First-principles data

1. NiPt$_6$Sb [Fmmm]: r2SCAN magnetisation μ$_{0M}$ 0.12 T, degree of spin polarisation at the Fermi energy -42 %
2. CoNi2IrAl4 [R-3m]: r2SCAN magnetisation μ$_{0M}$ 0.24 T, degree of spin polarisation at the Fermi energy -21 %
3. LiPu$_2$S$_3$ [Immm]: r2SCAN magnetisation μ$_{0M}$ 0.95 T, degree of spin polarisation at the Fermi energy 100 %
4. K3Cu2VCl9 [P-3m1]: r²SCAN+U magnetisation μ$_{0M}$ 0.10 T, degree of spin polarisation at the Fermi energy -100 %
5. Co$_4$Ir [I4/m]: r2SCAN magnetisation μ$_{0M}$ 1.71 T, degree of spin polarisation at the Fermi energy -60 %
6. Y2Co12B7 [P-6]: r2SCAN magnetisation μ$_{0M}$ 0.12 T, degree of spin polarisation at the Fermi energy -31 %
7. Cs3Na2YF9 [P-3m1]: r2SCAN magnetisation μ$_{0M}$ 0.042 T, degree of spin polarisation at the Fermi energy -100 %
8. NbNiB$_3$ [Cmcm]: r2SCAN magnetisation μ$_{0M}$ 0.049 T, degree of spin polarisation at the Fermi energy -50 %